First-principles data

O vacancy decorated with 2 H atoms near the (001) interface of monoclinic HfO$_{2}$ on amorphous SiO$_{2}$, 0.5 Å from interface 2 in m-HfO$_{2}$ by r2SCAN (remark: one site in one model; includes a wider rearrangement of the stack; the passivant doesn't stay bonded at the defect; a nearby site is lower; a lower state of another sort isn't counted; not checked against measurements) → binding energy (positive if bound) relative to 2 free H atoms (Fermi level at the VBM of monoclinic HfO2) 8.76 eV
V_O–2H complex near the interface of a-Al$_{2}$O$_{3}$ on a-InGaZnO$_{4}$, a-InGaZnO$_{4}$ side of interface 2, d = 0.7 Å by HSE06 (remark: one site in one model; not checked against measurements) → total binding energy with respect to 2 isolated H atoms (positive = stable), with the charge state held at +1 4.52 eV, total binding energy with respect to 2 isolated H atoms (positive = stable), with the charge state held at 0 4.94 eV
V_O–2H complex near the interface of a-Al$_{2}$O$_{3}$ on a-InGaZn$_{4}$O$_{7}$, a-Al$_{2}$O$_{3}$ side of interface 1, d = 1.9 Å by r2SCAN (remark: one site in one model; a lower structure may be missing; not checked against measurements) → total binding energy with respect to 2 isolated H atoms (positive = stable), with the charge state held at +2 4.46 eV
an O vacancy with added 2 H near the interface of amorphous HfO2 on amorphous In3GaZn2O8, 0.5 Å into the amorphous In3GaZn2O8 from interface 1 by HISS (remark: one site in one model; a lower structure may be missing; not checked against measurements) → total binding energy with respect to 2 isolated H atoms (positive = stable), with the charge state held at +2 5.79 eV
V_O–2H complex near the interface of a-HfO$_{2}$ on a-In$_{2}$O$_{3}$, a-In$_{2}$O$_{3}$ side of interface 1, d = 0.6 Å by HSE06 (remark: one site in one model; a lower structure may be missing; the passivant doesn't stay bonded at the defect; not checked against measurements) → total binding energy with respect to 2 isolated H atoms (positive = stable), with the charge state held at +2 6.24 eV
V_O–2H complex near the interface of a-SiO$_{2}$ on a-InGaZnO$_{4}$, a-InGaZnO$_{4}$ side of interface 1, d = 0.8 Å by r2SCAN (remark: one site in one model; a lower structure may be missing; the passivant doesn't stay bonded at the defect; includes a wider rearrangement of the stack; an unsure charge correction; its depth differs with its charge; not checked against measurements) → total energy gain from adding 2 free H atoms, with the Fermi level at the top of the valence band of amorphous InGaZnO$_{4}$ 9.63 eV, binding energy of 2 H relative to free atoms (positive = bound), with the Fermi level at midgap of amorphous InGaZnO$_{4}$ 8.12 eV, binding energy of 2 H relative to free atoms (positive = bound), with the Fermi level at the conduction band minimum of amorphous InGaZnO$_{4}$ 6.61 eV
V_O–2H complex near the interface of a-HfO$_{2}$ on a-InGa$_{3}$Zn$_{2}$O$_{8}$, a-InGa$_{3}$Zn$_{2}$O$_{8}$ side of interface 1, d = 6.3 Å by r2SCAN (remark: one site in one model; a nearby site is lower; a lower state of another sort isn't counted; a lower structure may be missing; the passivant doesn't stay bonded at the defect; the defect moves or rebonds away from this site; includes a wider rearrangement of the stack; not checked against measurements) → total energy gain from adding 2 free H atoms, with the Fermi level at the top of the valence band of amorphous InGa$_{3}$Zn$_{2}$O$_{8}$ 9.41 eV, binding energy of 2 H relative to free atoms (positive = bound), with the Fermi level at midgap of amorphous InGa$_{3}$Zn$_{2}$O$_{8}$ 7.70 eV